Relaxed structures from a DFT study of interstitial H near the interface of pseudomorphic In0.5Ga0.5P on GaAs(001)

They can include metastable forms and reference structures, such as a clean host or a free molecule. Learned potentials proposed many of the starting structures, and made any amorphous part.

A periodic cell (As48Ga76HIn20P48, net moment 1 μB), relaxed in r2SCAN:
193
Lattice="11.3359 0 0 0 11.3359 0 0 0 33.8213" pbc="T T T"
Ga 2.835 2.837 0.621
Ga 8.502 2.836 0.626
Ga 2.834 8.508 0.627
Ga 8.504 8.504 0.62
Ga 0.004 0 0.658
Ga 5.674 -0.001 0.653
Ga 0.001 5.67 0.655
Ga 5.67 5.668 0.659
As 1.409 1.44 2.06
As 7.074 1.439 2.061
As 4.263 4.23 2.061
As 9.932 4.232 2.061
As 1.407 7.108 2.061
As 7.077 7.109 2.06
As 4.265 9.902 2.061
As 9.931 9.898 2.06
Ga 8.503 0 3.45
Ga 2.834 5.669 3.45
Ga 8.503 5.669 3.45
Ga 2.836 0.003 3.45
Ga 0.001 2.835 3.491
Ga 5.668 2.833 3.493
Ga 0 8.502 3.492
Ga 5.669 8.502 3.491
As 4.246 1.41 4.892
As 9.915 1.41 4.889
As 1.422 4.259 4.889
As 7.09 4.259 4.889
As 4.247 7.078 4.889
As 9.914 7.078 4.89
As 1.423 9.928 4.888
As 7.09 9.927 4.89
Ga 0 0 6.305
Ga 5.668 -0.001 6.307
Ga 2.833 2.834 6.303
Ga 8.502 2.834 6.302
Ga -0.001 5.668 6.306
Ga 5.668 5.668 6.305
Ga 2.834 8.502 6.302
Ga 8.501 8.502 6.303
As 1.416 1.418 7.721
As 7.084 1.418 7.721
As 4.251 4.25 7.721
As 9.919 4.249 7.721
As 1.416 7.086 7.72
As 7.084 7.086 7.721
As 4.251 9.917 7.721
As 9.919 9.917 7.72
Ga 5.667 2.833 9.138
Ga 11.334 2.833 9.138
Ga 2.833 5.667 9.138
Ga 8.5 5.667 9.139
Ga 5.667 8.501 9.138
Ga 11.335 8.501 9.137
Ga 2.832 11.334 9.139
Ga 8.501 11.335 9.138
As 4.25 1.417 10.553
As 9.918 1.417 10.553
As 1.415 4.248 10.552
As 7.082 4.248 10.553
As 4.25 7.085 10.553
As 9.918 7.085 10.552
As 1.414 9.915 10.553
As 7.083 9.916 10.553
Ga 2.832 2.832 11.974
Ga 8.499 2.831 11.975
Ga 5.665 5.666 11.971
Ga 11.334 5.666 11.97
Ga 2.832 8.499 11.975
Ga 8.5 8.5 11.975
Ga 5.666 11.334 11.971
Ga 11.333 11.334 11.971
As 1.419 1.407 13.383
As 7.088 1.406 13.386
As 4.243 4.257 13.385
As 9.912 4.257 13.384
As 1.42 7.074 13.385
As 7.088 7.074 13.384
As 4.244 9.924 13.383
As 9.911 9.925 13.386
Ga 5.665 2.832 14.787
Ga 11.332 2.831 14.786
Ga 2.83 5.664 14.832
Ga 8.499 5.665 14.828
Ga 5.666 8.499 14.787
Ga 11.333 8.499 14.787
Ga 2.83 11.333 14.826
Ga 8.498 11.332 14.832
As 4.26 1.432 16.212
As 9.926 1.437 16.215
As 1.401 4.224 16.216
As 7.071 4.227 16.215
As 4.26 7.104 16.215
As 9.926 7.104 16.214
As 1.403 9.896 16.213
As 7.07 9.892 16.218
Ga 5.666 5.667 17.628
Ga 11.329 5.665 17.625
Ga 5.662 11.331 17.629
Ga 11.331 11.332 17.625
Ga 2.831 2.824 17.656
Ga 8.496 2.831 17.66
Ga 2.833 8.502 17.657
Ga 8.498 8.495 17.663
P 1.468 1.326 18.941
P 7.137 1.328 18.941
P 4.194 4.324 18.932
P 9.855 4.333 18.944
P 1.468 7.004 18.932
P 4.193 9.996 18.947
P 9.86 9.998 18.941
P 7.136 6.999 18.95
In 0 2.834 20.369
In 5.662 2.824 20.373
Ga 2.83 5.662 20.363
Ga 8.494 5.662 20.399
In 5.677 8.513 20.391
In 11.332 8.498 20.372
Ga 2.829 11.329 20.391
Ga 8.493 11.326 20.391
P 4.099 1.434 21.776
P 9.784 1.427 21.771
P 7.213 4.226 21.795
P 1.539 4.261 21.763
P 4.122 7.07 21.761
P 9.777 7.102 21.789
P 1.548 9.891 21.792
P 7.209 9.929 21.806
Ga 8.513 2.822 23.234
Ga 2.813 2.85 23.214
In 5.663 5.661 23.215
In 11.326 5.667 23.206
Ga 2.822 8.435 23.209
Ga 8.496 8.511 23.236
In 11.312 11.316 23.198
In 5.621 0.028 23.262
P 7.24 1.411 24.641
P 1.456 1.477 24.569
P 4.122 4.253 24.632
P 9.8 4.252 24.634
P 1.514 7.069 24.64
P 7.212 7.074 24.632
P 4.155 9.791 24.576
P 9.815 9.896 24.648
H 4.247 1.255 24.772
Ga 3.178 0.323 25.717
In 5.652 2.806 26.058
In 11.315 2.838 26.087
Ga 2.834 5.667 26.055
Ga 8.518 5.678 26.059
In 5.67 8.465 26.076
In 0.073 8.558 26.117
Ga 8.524 11.333 26.054
P 1.669 10.033 27.381
P 9.813 1.388 27.498
P 1.534 4.26 27.485
P 7.213 4.264 27.461
P 4.124 7.064 27.492
P 9.824 7.099 27.463
P 7.196 9.931 27.469
P 4.159 1.461 27.581
Ga 2.799 8.546 28.833
Ga 8.504 2.837 28.868
Ga 2.821 2.854 28.927
In 0.001 5.682 28.921
In 5.675 5.658 28.916
Ga 8.509 8.509 28.867
In 0.069 11.284 28.872
In 5.673 11.327 28.948
P 1.534 1.436 30.329
P 7.228 1.445 30.322
P 4.124 4.246 30.34
P 9.791 4.23 30.312
P 1.557 7.123 30.307
P 7.22 7.113 30.308
P 4.114 9.882 30.321
P 9.804 9.906 30.299
Ga 2.838 0.002 31.707
Ga 8.519 0.002 31.701
Ga 2.834 5.689 31.715
Ga 8.503 5.672 31.703
In 0 8.504 31.74
In 5.669 8.499 31.749
In 5.671 2.833 31.754
In 11.329 2.834 31.754
P 7.153 10.01 33.149
P 4.192 1.328 33.159
P 9.859 1.329 33.165
P 1.478 4.345 33.154
P 7.149 4.343 33.157
P 4.193 7.003 33.167
P 9.861 6.999 33.153
P 1.478 10.009 33.156

A periodic cell (As48Ga76HIn20P48, net moment 1 μB), relaxed in r2SCAN:
193
Lattice="11.3359 0 0 0 11.3359 0 0 0 33.8213" pbc="T T T"
Ga 2.839 2.818 0.644
Ga 8.506 2.832 0.635
Ga 2.84 8.5 0.639
Ga 8.504 8.495 0.638
Ga 0 5.662 0.673
Ga 5.674 5.663 0.672
Ga 0.006 11.331 0.673
Ga 5.672 11.329 0.669
As 1.41 1.429 2.076
As 7.076 1.435 2.067
As 4.266 4.224 2.068
As 9.931 4.225 2.072
As 1.408 7.104 2.067
As 7.077 7.102 2.072
As 4.265 9.895 2.072
As 9.932 9.893 2.068
Ga 0.003 2.83 3.502
Ga 5.671 2.831 3.501
Ga 2.837 5.665 3.458
Ga 8.505 5.665 3.462
Ga 0.003 8.499 3.501
Ga 5.671 8.499 3.502
Ga 2.838 11.331 3.465
Ga 8.504 11.333 3.458
As 4.249 1.408 4.896
As 9.915 1.407 4.895
As 1.424 4.258 4.894
As 7.091 4.257 4.896
As 4.247 7.075 4.894
As 9.916 7.076 4.896
As 1.423 9.924 4.897
As 7.091 9.926 4.895
Ga 0.001 -0.001 6.311
Ga 5.67 0 6.311
Ga 2.836 2.834 6.307
Ga 8.504 2.833 6.307
Ga 0.002 5.668 6.31
Ga 5.669 5.668 6.31
Ga 2.836 8.501 6.308
Ga 8.504 8.502 6.306
As 1.417 1.42 7.722
As 7.085 1.42 7.723
As 4.252 4.251 7.723
As 9.92 4.251 7.722
As 1.417 7.088 7.723
As 7.085 7.088 7.722
As 4.252 9.919 7.723
As 9.92 9.919 7.723
Ga 2.834 0.003 9.137
Ga 8.502 0.003 9.136
Ga 0 2.837 9.136
Ga 5.669 2.837 9.136
Ga 2.834 5.671 9.136
Ga 8.502 5.671 9.136
Ga 0 8.504 9.136
Ga 5.668 8.504 9.136
As 9.918 1.423 10.55
As 1.415 4.254 10.549
As 4.251 7.091 10.55
As 4.251 1.424 10.55
As 7.083 4.253 10.55
As 9.919 7.091 10.55
As 1.415 9.921 10.55
As 7.083 9.922 10.55
Ga 5.667 0.006 11.962
Ga 11.334 0.005 11.961
Ga 2.833 2.841 11.964
Ga 8.501 2.839 11.966
Ga 0 5.674 11.962
Ga 5.667 5.673 11.962
Ga 2.833 8.507 11.966
Ga 8.501 8.508 11.965
As 1.418 1.418 13.374
As 7.088 1.415 13.379
As 4.243 4.267 13.378
As 9.912 4.266 13.377
As 1.42 7.084 13.379
As 7.088 7.084 13.376
As 4.244 9.934 13.376
As 9.911 9.935 13.378
Ga 2.83 0.011 14.807
Ga 8.499 0.008 14.816
Ga 5.665 2.842 14.77
Ga 11.334 2.842 14.769
Ga 2.833 5.677 14.816
Ga 8.5 5.676 14.811
Ga 5.666 8.51 14.768
Ga 11.334 8.511 14.77
As 4.257 1.447 16.199
As 9.928 1.45 16.204
As 1.401 4.237 16.204
As 7.07 4.239 16.201
As 4.262 7.12 16.204
As 9.925 7.118 16.201
As 1.401 9.913 16.198
As 7.068 9.905 16.204
Ga 5.66 0.01 17.599
Ga 11.331 0.01 17.603
Ga 2.831 2.842 17.633
Ga 8.498 2.846 17.633
Ga 5.669 5.68 17.601
Ga 11.331 5.68 17.598
Ga 2.833 8.525 17.627
Ga 8.496 8.51 17.636
P 1.469 1.342 18.93
P 7.131 1.344 18.918
P 4.195 4.344 18.917
P 9.855 4.35 18.925
P 1.468 7.029 18.906
P 7.137 7.011 18.933
P 4.194 10.016 18.933
P 9.854 10.015 18.925
In 5.669 2.848 20.34
In 11.326 2.845 20.335
Ga 2.838 5.704 20.321
In 11.327 8.511 20.337
Ga 2.831 0.014 20.366
Ga 8.483 0.009 20.352
Ga 8.498 5.678 20.37
In 5.668 8.516 20.352
P 9.76 1.446 21.749
P 1.531 4.306 21.712
P 4.12 1.45 21.77
P 7.212 4.246 21.776
P 4.123 7.094 21.757
P 9.783 7.114 21.773
P 1.547 9.905 21.764
P 7.214 9.92 21.779
Ga 2.853 2.951 23.103
In 11.284 11.309 23.122
In 5.665 0.016 23.191
Ga 8.492 2.84 23.21
In 5.675 5.684 23.188
In 11.326 5.684 23.185
Ga 2.827 8.482 23.183
Ga 8.5 8.51 23.213
P 1.364 1.648 24.392
P 7.21 1.413 24.627
P 4.14 4.259 24.613
P 9.787 4.267 24.616
P 1.542 7.078 24.617
P 7.215 7.085 24.625
P 4.147 9.876 24.57
P 9.812 9.919 24.626
H 2.252 0.855 25.152
In 5.67 2.829 26.046
Ga 2.844 5.668 26.046
Ga 8.497 5.669 26.045
In 0.005 8.483 26.047
Ga 8.512 11.329 26.049
In 11.295 2.892 26.095
In 5.676 8.495 26.061
Ga 3.441 10.728 26.66
P 9.812 1.396 27.476
P 4.15 1.463 27.526
P 1.539 4.275 27.483
P 7.205 4.251 27.469
P 4.137 7.062 27.48
P 9.805 7.066 27.472
P 7.219 9.927 27.473
P 1.491 9.836 27.572
Ga 8.503 2.824 28.877
Ga 2.83 2.864 28.906
In 5.674 5.656 28.923
In 11.331 5.666 28.932
Ga 2.818 8.429 28.94
Ga 8.518 8.504 28.871
In 5.681 11.33 28.936
In 0.001 0.007 28.952
P 1.558 1.445 30.33
P 7.236 1.431 30.333
P 4.131 4.232 30.343
P 9.787 4.216 30.318
P 7.223 7.109 30.31
P 4.12 9.879 30.322
P 9.793 9.886 30.332
P 1.541 7.057 30.375
Ga 8.502 5.665 31.712
Ga 2.845 11.323 31.721
Ga 8.513 11.328 31.73
In 0 2.83 31.766
In 5.679 2.822 31.764
Ga 2.842 5.643 31.758
In 0.002 8.494 31.776
In 5.674 8.496 31.761
P 4.196 1.319 33.164
P 9.865 1.322 33.171
P 1.479 4.32 33.184
P 7.15 4.338 33.163
P 4.199 6.994 33.174
P 9.856 6.986 33.167
P 1.482 10.005 33.167
P 7.15 10.001 33.167

A periodic cell (As48Ga76HIn20P48, net moment 1 μB), relaxed in r2SCAN:
193
Lattice="11.3359 0 0 0 11.3359 0 0 0 33.8213" pbc="T T T"
Ga 2.836 2.829 0.631
Ga 8.504 2.831 0.629
Ga 2.837 8.499 0.63
Ga 8.505 8.497 0.63
Ga 0.002 5.664 0.663
Ga 5.672 5.664 0.662
Ga 0.003 11.332 0.663
Ga 5.669 11.332 0.664
As 1.408 1.435 2.063
As 7.075 1.436 2.062
As 4.264 4.227 2.062
As 9.932 4.227 2.063
As 1.407 7.104 2.062
As 7.076 7.103 2.062
As 4.263 9.895 2.063
As 9.932 9.894 2.062
Ga 0.002 2.832 3.497
Ga 5.67 2.832 3.497
Ga 2.836 5.666 3.454
Ga 8.504 5.666 3.455
Ga 0.002 8.5 3.497
Ga 5.67 8.5 3.496
Ga 2.836 11.334 3.456
Ga 8.504 11.334 3.454
As 4.247 1.409 4.892
As 9.915 1.408 4.891
As 1.423 4.258 4.891
As 7.091 4.258 4.891
As 4.247 7.076 4.891
As 9.915 7.077 4.891
As 1.423 9.926 4.892
As 7.091 9.926 4.891
Ga 0.001 0 6.309
Ga 5.67 0 6.309
Ga 2.836 2.834 6.305
Ga 8.504 2.834 6.305
Ga 0.002 5.668 6.308
Ga 5.67 5.668 6.309
Ga 2.836 8.502 6.305
Ga 8.503 8.502 6.305
As 1.417 1.42 7.722
As 7.085 1.42 7.722
As 4.252 4.251 7.722
As 9.92 4.251 7.722
As 1.417 7.088 7.722
As 7.085 7.088 7.722
As 4.252 9.919 7.722
As 9.92 9.919 7.722
Ga 2.835 0.003 9.138
Ga 8.503 0.003 9.138
Ga 0.001 2.837 9.138
Ga 5.669 2.837 9.137
Ga 2.835 5.671 9.138
Ga 8.503 5.67 9.138
Ga 0.001 8.504 9.137
Ga 5.669 8.505 9.138
As 4.253 1.423 10.553
As 9.92 1.423 10.553
As 1.417 4.253 10.553
As 7.084 4.253 10.553
As 4.252 7.091 10.554
As 9.92 7.091 10.553
As 1.416 9.92 10.553
As 7.084 9.921 10.554
Ga 0 0.004 11.966
Ga 5.669 0.005 11.967
Ga 2.836 2.839 11.97
Ga 8.502 2.839 11.972
Ga 0.001 5.673 11.968
Ga 5.668 5.672 11.967
Ga 2.834 8.507 11.972
Ga 8.503 8.507 11.971
As 1.423 1.414 13.381
As 7.089 1.415 13.386
As 4.246 4.265 13.385
As 9.914 4.265 13.384
As 1.422 7.083 13.385
As 7.09 7.082 13.383
As 4.245 9.934 13.384
As 9.914 9.933 13.385
Ga 2.833 0.009 14.822
Ga 8.502 0.006 14.823
Ga 0.002 2.839 14.775
Ga 5.668 2.841 14.78
Ga 2.834 5.675 14.823
Ga 8.502 5.675 14.822
Ga 0 8.509 14.78
Ga 5.669 8.509 14.776
As 4.26 1.448 16.214
As 9.934 1.447 16.21
As 1.404 4.234 16.211
As 7.073 4.237 16.214
As 4.264 7.118 16.211
As 9.929 7.115 16.214
As 1.403 9.907 16.213
As 7.071 9.903 16.213
Ga 5.663 0.007 17.611
Ga 11.334 0.009 17.617
Ga 2.833 2.845 17.649
Ga 8.508 2.843 17.642
Ga 5.668 5.68 17.613
Ga 11.334 5.672 17.61
Ga 2.836 8.515 17.644
Ga 8.5 8.51 17.649
P 1.472 1.342 18.943
P 7.146 1.339 18.924
P 4.195 4.35 18.937
P 9.864 4.344 18.942
P 1.474 7.009 18.925
P 7.139 7.01 18.943
P 4.192 10.014 18.943
P 9.861 10.011 18.942
In 5.683 2.846 20.335
In 0.004 8.502 20.347
Ga 2.831 0.013 20.385
Ga 8.489 0.005 20.37
In 0.003 2.844 20.36
Ga 2.836 5.693 20.367
Ga 8.502 5.678 20.38
In 5.666 8.514 20.358
P 4.141 1.458 21.763
P 9.756 1.459 21.771
P 1.537 4.278 21.771
P 7.209 4.252 21.781
P 4.115 7.116 21.786
P 9.785 7.113 21.783
P 1.532 9.908 21.78
P 7.21 9.915 21.789
In 5.657 0.012 23.199
Ga 2.874 2.919 23.17
Ga 8.485 2.853 23.222
In 5.668 5.688 23.19
In 11.324 5.687 23.202
Ga 2.828 8.517 23.225
Ga 8.49 8.503 23.218
In 11.24 11.307 23.156
H 2.562 0.343 23.59
P 1.731 1.223 24.435
P 7.199 1.421 24.63
P 9.807 4.246 24.626
P 4.143 4.278 24.637
P 1.535 7.091 24.632
P 7.212 7.076 24.631
P 4.153 9.905 24.644
P 9.775 9.91 24.649
In 0.03 2.791 26.011
Ga 8.51 5.658 26.047
Ga 8.488 0.004 26.061
In 5.663 2.833 26.057
Ga 2.833 5.678 26.056
In 0.003 8.504 26.061
In 5.681 8.484 26.061
Ga 2.878 11.286 26.136
P 4.151 1.411 27.503
P 9.809 1.403 27.466
P 1.542 4.242 27.457
P 7.204 4.257 27.47
P 4.138 7.071 27.483
P 9.807 7.068 27.471
P 1.525 9.91 27.51
P 7.2 9.923 27.48
In 11.327 0.003 28.933
Ga 2.836 2.837 28.884
Ga 8.507 2.829 28.866
In 0.005 5.65 28.907
In 5.672 5.66 28.923
Ga 2.837 8.484 28.893
Ga 8.507 8.496 28.873
In 5.68 11.327 28.941
P 1.549 1.44 30.318
P 7.226 1.439 30.321
P 4.125 4.222 30.321
P 9.791 4.219 30.31
P 1.547 7.091 30.318
P 7.22 7.105 30.313
P 4.121 9.886 30.322
P 9.788 9.886 30.32
Ga 2.837 5.66 31.717
Ga 8.506 5.663 31.708
Ga 2.835 11.332 31.713
Ga 8.506 11.33 31.716
In 0.001 2.831 31.757
In 5.672 2.826 31.758
In 0.003 8.493 31.755
In 5.673 8.494 31.759
P 4.191 1.322 33.159
P 9.861 1.323 33.159
P 1.479 4.335 33.16
P 7.15 4.337 33.156
P 4.192 6.99 33.159
P 9.859 6.989 33.157
P 1.479 10.003 33.157
P 7.148 10.004 33.16

A periodic cell (As48Ga76HIn20P48, charge -1), relaxed in r2SCAN:
193
Lattice="11.3359 0 0 0 11.3359 0 0 0 33.8213" pbc="T T T"
Ga 2.832 2.838 0.629
Ga 8.498 2.838 0.623
Ga 2.831 8.506 0.623
Ga 8.499 8.505 0.626
Ga 5.666 0.003 0.658
Ga 11.333 0.004 0.658
Ga 5.666 5.671 0.658
Ga 11.333 5.672 0.657
As 1.403 1.44 2.063
As 7.072 1.442 2.061
As 4.261 4.233 2.063
As 9.927 4.232 2.061
As 1.404 7.11 2.061
As 7.072 7.109 2.062
As 4.259 9.9 2.061
As 9.928 9.9 2.062
Ga 2.831 0.002 3.453
Ga 8.499 0.003 3.453
Ga 5.666 2.836 3.495
Ga 11.333 2.837 3.494
Ga 2.831 5.671 3.453
Ga 8.5 5.67 3.453
Ga 5.665 8.504 3.494
Ga 11.334 8.504 3.495
As 4.244 1.411 4.892
As 9.912 1.411 4.892
As 1.419 4.261 4.891
As 7.088 4.261 4.892
As 4.244 7.079 4.892
As 9.912 7.079 4.891
As 1.42 9.928 4.892
As 7.088 9.929 4.891
Ga 5.666 0.002 6.309
Ga 11.334 0.002 6.309
Ga 2.832 2.836 6.306
Ga 8.5 2.836 6.306
Ga 5.666 5.67 6.309
Ga 11.334 5.67 6.309
Ga 2.832 8.503 6.306
Ga 8.499 8.504 6.306
As 1.414 1.42 7.723
As 7.083 1.419 7.723
As 4.25 4.251 7.723
As 9.918 4.25 7.724
As 1.415 7.087 7.724
As 7.082 7.088 7.723
As 4.25 9.918 7.723
As 9.918 9.919 7.723
Ga 2.832 0 9.141
Ga 8.5 0.001 9.142
Ga 5.666 2.835 9.141
Ga 11.334 2.835 9.142
Ga 2.832 5.668 9.143
Ga 8.5 5.669 9.142
Ga 5.666 8.503 9.142
Ga 11.334 8.503 9.141
As 4.25 1.418 10.553
As 9.919 1.419 10.556
As 1.415 4.249 10.556
As 7.083 4.249 10.555
As 4.25 7.087 10.556
As 9.918 7.087 10.555
As 1.415 9.917 10.555
As 7.083 9.917 10.556
Ga -0.001 0 11.974
Ga 5.665 0.001 11.973
Ga 2.834 2.832 11.977
Ga 8.501 2.834 11.978
Ga 5.666 5.667 11.974
Ga 11.334 5.668 11.974
Ga 2.832 8.502 11.978
Ga 8.501 8.501 11.977
As 1.422 1.408 13.387
As 7.087 1.409 13.386
As 4.246 4.256 13.386
As 9.912 4.26 13.388
As 1.42 7.076 13.388
As 7.089 7.075 13.387
As 4.244 9.928 13.387
As 9.913 9.926 13.386
Ga 0.001 2.835 14.787
Ga 5.671 2.835 14.791
Ga 2.83 5.662 14.828
Ga 8.499 5.667 14.835
Ga 5.667 8.501 14.786
Ga 11.334 8.502 14.789
Ga 2.832 11.335 14.834
Ga 8.499 11.335 14.828
As 4.263 1.44 16.216
As 9.928 1.439 16.209
As 1.402 4.229 16.22
As 7.076 4.228 16.226
As 4.263 7.099 16.207
As 9.928 7.107 16.219
As 1.403 9.895 16.218
As 7.074 9.894 16.216
Ga 5.669 0 17.62
Ga 11.328 0.004 17.621
Ga 5.662 5.668 17.628
Ga 11.331 5.669 17.632
Ga 2.831 8.484 17.647
Ga 2.835 2.833 17.661
Ga 8.514 2.832 17.663
Ga 8.5 8.499 17.663
P 1.453 1.341 18.933
P 7.148 1.331 18.938
P 4.183 4.35 18.944
P 1.472 6.997 18.945
P 4.196 9.983 18.918
P 9.862 10.004 18.945
P 9.872 4.328 18.956
P 7.137 7.001 18.951
In 5.668 2.844 20.343
Ga 2.821 11.317 20.33
Ga 8.504 0.001 20.394
In 0.07 2.897 20.414
Ga 2.782 5.631 20.422
Ga 8.503 5.664 20.391
In 5.673 8.516 20.377
In 11.333 8.495 20.367
P 4.138 1.374 21.681
P 9.804 1.453 21.761
P 7.209 4.234 21.793
P 4.108 7.107 21.767
P 9.802 7.08 21.795
P 1.55 9.907 21.776
P 7.227 9.907 21.804
P 1.675 4.152 21.879
In 0.069 5.62 23.139
In 5.647 0.033 23.211
In 11.321 0 23.174
Ga 8.525 2.834 23.221
In 5.663 5.697 23.185
Ga 2.837 8.502 23.222
Ga 8.514 8.494 23.217
Ga 3.212 2.477 23.584
H 4.307 1.565 24.49
P 7.241 1.421 24.625
P 9.815 4.279 24.611
P 1.509 7.104 24.622
P 7.207 7.091 24.629
P 4.125 9.914 24.63
P 9.803 9.92 24.625
P 1.459 1.362 24.693
P 4.146 4.374 24.689
Ga 8.52 0.013 26.037
In 5.63 2.816 26.01
Ga 8.497 5.661 26.039
In 5.666 8.508 26.048
In 11.315 2.862 26.062
Ga 2.819 5.74 26.061
In 11.327 8.509 26.055
Ga 2.814 11.321 26.061
P 4.118 1.41 27.485
P 9.804 1.414 27.487
P 7.199 4.241 27.459
P 1.536 4.281 27.471
P 4.138 7.103 27.5
P 9.793 7.076 27.47
P 1.529 9.908 27.501
P 7.203 9.943 27.465
In 0.002 0.002 28.918
In 5.663 0.011 28.91
Ga 2.831 2.841 28.868
Ga 8.497 2.843 28.867
In 5.678 5.657 28.897
In 11.331 5.673 28.912
Ga 2.832 8.507 28.895
Ga 8.495 8.508 28.859
P 7.213 1.447 30.316
P 1.544 1.451 30.319
P 4.119 4.234 30.312
P 9.786 4.231 30.317
P 1.543 7.107 30.326
P 7.211 7.112 30.308
P 4.121 9.906 30.325
P 9.781 9.898 30.313
Ga 2.832 0.011 31.709
Ga 8.497 0.003 31.704
In 5.663 2.838 31.746
Ga 2.833 5.668 31.708
Ga 8.498 5.675 31.702
In 5.667 8.503 31.747
In 11.33 8.507 31.749
In 11.331 2.839 31.752
P 4.188 1.335 33.161
P 9.853 1.33 33.157
P 1.477 4.342 33.16
P 7.143 4.345 33.154
P 4.188 6.999 33.158
P 9.854 6.999 33.157
P 1.475 10.014 33.156
P 7.144 10.01 33.157

A periodic cell (As48Ga76HIn20P48, charge -1), relaxed in r2SCAN:
193
Lattice="11.3359 0 0 0 11.3359 0 0 0 33.8213" pbc="T T T"
Ga 2.82 2.858 0.639
Ga 8.488 2.853 0.634
Ga 2.82 8.522 0.634
Ga 8.489 8.521 0.637
Ga 5.655 0.02 0.67
Ga 11.322 0.02 0.669
Ga 5.654 5.687 0.669
Ga 11.323 5.687 0.669
As 1.396 1.454 2.069
As 7.064 1.453 2.069
As 4.252 4.246 2.071
As 9.92 4.243 2.067
As 1.396 7.121 2.068
As 7.064 7.12 2.069
As 4.252 9.912 2.068
As 9.92 9.911 2.069
Ga 2.823 0.011 3.459
Ga 8.491 0.01 3.459
Ga 5.657 2.845 3.502
Ga 11.325 2.845 3.501
Ga 2.823 5.679 3.46
Ga 8.491 5.678 3.459
Ga 5.657 8.512 3.501
Ga 11.325 8.512 3.501
As 4.239 1.414 4.895
As 9.908 1.413 4.893
As 1.415 4.264 4.894
As 7.083 4.264 4.894
As 4.24 7.081 4.893
As 9.907 7.082 4.895
As 1.415 9.932 4.894
As 7.083 9.931 4.894
Ga 5.661 0 6.312
Ga 11.328 0.001 6.312
Ga 2.826 2.835 6.31
Ga 8.496 2.834 6.306
Ga 5.66 5.669 6.312
Ga 11.328 5.669 6.312
Ga 2.826 8.501 6.305
Ga 8.494 8.503 6.31
As 1.412 1.413 7.723
As 7.084 1.414 7.719
As 4.248 4.246 7.723
As 9.916 4.244 7.72
As 1.414 7.082 7.721
As 7.079 7.082 7.723
As 4.247 9.909 7.718
As 9.916 9.914 7.723
Ga 5.669 2.825 9.136
Ga 11.33 2.825 9.141
Ga 2.829 5.661 9.142
Ga 8.497 5.657 9.138
Ga 5.66 8.493 9.141
Ga 11.333 8.494 9.139
Ga 2.829 11.321 9.136
Ga 8.497 11.329 9.143
As 4.26 1.394 10.536
As 1.416 4.234 10.549
As 9.919 7.072 10.544
As 7.079 9.906 10.549
As 9.918 1.407 10.555
As 7.085 4.235 10.551
As 4.249 7.074 10.555
As 1.416 9.902 10.552
Ga 2.843 2.802 11.948
Ga 8.499 2.818 11.981
Ga 5.667 5.649 11.97
Ga 11.332 5.652 11.965
Ga 2.831 8.486 11.981
Ga 8.497 8.483 11.96
Ga -0.001 11.318 11.97
Ga 5.666 11.318 11.975
As 1.444 1.384 13.365
As 7.088 1.389 13.388
As 4.252 4.211 13.361
As 9.917 4.242 13.383
As 1.418 7.052 13.381
As 7.095 7.058 13.373
As 4.248 9.907 13.39
As 9.904 9.903 13.367
Ga 0.028 2.811 14.755
Ga 5.668 2.81 14.798
Ga 2.831 5.606 14.791
Ga 8.499 5.65 14.827
Ga 5.676 8.475 14.782
Ga 11.319 8.48 14.771
Ga 2.836 11.314 14.838
Ga 8.5 11.305 14.824
As 4.266 1.414 16.234
As 9.974 1.405 16.161
As 1.404 4.202 16.216
As 7.09 4.203 16.218
As 4.277 7.014 16.152
As 9.928 7.085 16.218
As 1.394 9.857 16.194
As 7.068 9.877 16.219
Ga 8.569 2.794 17.603
Ga 5.676 5.638 17.63
Ga 11.328 5.64 17.629
Ga 2.829 8.385 17.551
Ga 0 11.308 17.609
Ga 2.832 2.81 17.668
Ga 8.496 8.481 17.659
Ga 5.665 11.307 17.665
P 4.13 9.861 18.811
P 1.452 1.313 18.945
P 7.214 1.351 18.873
P 9.866 4.311 18.95
P 1.464 6.973 18.933
P 9.859 9.99 18.944
P 4.179 4.331 18.962
P 7.125 6.995 18.961
In 5.702 2.834 20.323
Ga 2.809 11.219 20.279
In 0.013 2.831 20.396
Ga 8.488 5.649 20.388
Ga 2.825 5.675 20.407
In 11.332 8.485 20.358
In 5.658 8.564 20.362
Ga 8.477 11.33 20.38
P 4.813 0.658 21.026
P 9.767 1.439 21.798
P 1.563 4.238 21.831
P 7.176 4.247 21.813
P 4.113 7.131 21.794
P 9.814 7.054 21.789
P 7.282 9.848 21.824
P 1.517 9.909 21.791
H 3.913 2.173 22.653
In 0.005 0.042 23.209
Ga 8.479 2.848 23.228
In 0.015 5.66 23.216
In 5.644 5.707 23.225
Ga 2.815 8.526 23.226
Ga 8.562 8.475 23.213
In 5.691 11.305 23.208
Ga 2.843 2.988 23.403
P 7.158 1.455 24.644
P 9.778 4.272 24.646
P 7.206 7.119 24.643
P 4.099 9.96 24.646
P 9.796 9.957 24.641
P 1.502 1.475 24.677
P 1.509 7.128 24.658
P 4.108 4.419 24.778
Ga 8.476 0.038 26.045
Ga 2.803 0.048 26.062
In 5.636 2.891 26.075
In 11.3 2.868 26.092
Ga 8.483 5.696 26.057
Ga 2.81 5.792 26.144
In 5.654 8.543 26.052
In 11.317 8.551 26.075
P 4.114 1.445 27.49
P 9.767 1.436 27.499
P 1.508 4.309 27.502
P 7.189 4.294 27.499
P 9.786 7.106 27.486
P 4.131 7.168 27.542
P 1.518 9.97 27.5
P 7.185 9.965 27.482
In 5.652 0.036 28.923
In 11.312 0.036 28.93
Ga 2.812 2.873 28.88
Ga 8.479 2.865 28.891
In 5.654 5.704 28.934
In 11.312 5.706 28.942
Ga 8.484 8.533 28.874
Ga 2.82 8.571 28.915
P 1.53 1.475 30.328
P 7.197 1.47 30.333
P 4.104 4.257 30.327
P 9.768 4.255 30.335
P 1.534 7.147 30.333
P 7.205 7.142 30.33
P 4.111 9.947 30.35
P 9.77 9.921 30.326
Ga 2.816 0.041 31.729
Ga 8.485 0.024 31.718
Ga 2.818 5.697 31.718
Ga 8.485 5.696 31.722
In 5.648 2.862 31.763
In 11.319 2.862 31.764
In 5.654 8.53 31.765
In 11.317 8.53 31.765
P 9.845 1.348 33.166
P 4.176 1.357 33.175
P 1.466 4.365 33.167
P 7.132 4.363 33.168
P 4.178 7.018 33.166
P 9.845 7.018 33.169
P 1.464 10.034 33.168
P 7.135 10.031 33.17
